DFT results

Formula & Symmetry & System & Functional & Remark & Result \\
\hline
Co₃Mo₂Ru₃ & P6̄m2, #187 & point defect Nb_{Mo} (site 2 of 2), sublattice concentration 1/6 & HSE06 & - & electronic DOS in a window of about ±0.4 eV centered on the Fermi energy 0.476 states/eV per atom \\
ordered ScP₀.₅As₀.₅ & P4/mmm, #123 & point defect Sn_{As}, sublattice concentration 1/8 & r2SCAN & - & electronic DOS in a window of about ±0.4 eV centered on the Fermi energy 0.198 states/eV per atom \\
CIn₆N₂ & P1̄, #2 & - & r²SCAN+D4 & - & electronic DOS in a window of about ±0.4 eV centered on the Fermi energy 0.216 states/eV per atom \\
Al₇CuNiPt₃ & Amm2, #38 & point defect v_{Al}[0] (site 2 of 5), supercell size: 24 atoms & optB88-vdW & - & electronic DOS in a window of about ±0.4 eV centered on the Fermi energy 0.438 states/eV per atom \\
L12 NbRu3 & Pm-3m & Sc substituting for Nb, 1 in 8 & LDA & - & electronic DOS in a window of about ±0.4 eV centered on the Fermi energy 1.179 states/eV per atom \\
VMoC & P3m1 & Re substituting for Mo, 11.1% Re & HSE06 & - & electronic DOS in a window of about ±0.4 eV centered on the Fermi energy 0.385 states/eV per atom \\
A15 SnV₃ & - & point defect Pt_{Sn}, sublattice concentration 1/8 & r²SCAN+SOC & - & electronic DOS in a window of about ±0.4 eV centered on the Fermi energy 1.167 states/eV per atom \\
MoRu₂Ti₃ & P4/mmm, #123 & point defect Au_{Ru}, sublattice concentration 1/8 & MS0 & - & electronic DOS in a window of about ±0.4 eV centered on the Fermi energy 0.636 states/eV per atom \\
In2AlN2As & P3m1 & - & OFR2 & - & electronic DOS in a window of about ±0.4 eV centered on the Fermi energy 0.083 states/eV per atom \\
Hf₅N₈Sc₃ & R3̄m, #166 & - & r2SCAN & - & electronic DOS in a window of about ±0.4 eV centered on the Fermi energy 0.247 states/eV per atom \\
ordered LaFeGe₀.₅Si₀.₅ & P4mm, #99 & point defect Ge_{Si}[0], supercell size: 24 atoms & HSE06 & - & electronic DOS in a window of about ±0.4 eV centered on the Fermi energy 0.642 states/eV per atom \\
ordered HfS₀.₂₅Se₁.₅Te₀.₂₅ & Cm, #8 & point defect Te_{Se}[0] (site 4 of 6), supercell size: 36 atoms & rVV10 & doubtful: the average over energy may be far from the value at the Fermi level itself, and can even change the other way & electronic DOS in a window of about ±0.4 eV centered on the Fermi energy 0.133 states/eV per atom \\
Ba₃FeO₉Ta₂ & P3̄m1, #164 & point defect v_{O}[0] (next to 1 Fe and 1 Ta), supercell size: 30 atoms & HSE06 & - & electronic DOS in a window of about ±0.4 eV centered on the Fermi energy 0.042 states/eV per atom; spin polarization near E_F -5.51 %; total spin magnetic moment of the cell 7.991 μ_B; maximum spin magnetic moment on a single atom 3.618 μ_B \\
Ir₁₂MoTa₁₁ & Cm, #8 & - & vdW-DF-cx & - & electronic DOS in a window of about ±0.4 eV centered on the Fermi energy 0.745 states/eV per atom \\
Cl₄Cs₂I₂Tc & I4/mmm, #139 & - & rev-vdW-DF2 & - & electronic DOS in a window of about ±0.4 eV centered on the Fermi energy 0.869 states/eV per atom \\
Hf6VAs2 & P31m & Ta substituting for Hf (12-fold site), 1 in 18 & HSE06 & - & electronic DOS in a window of about ±0.4 eV centered on the Fermi energy 0.518 states/eV per atom \\